Calculated properties

HISS predicts that RuRh3 (P63/mmc) has a near-Fermi-level density of states (DOS, window half-width ≈ 0.2 eV) of 1.106 states/eV per atom.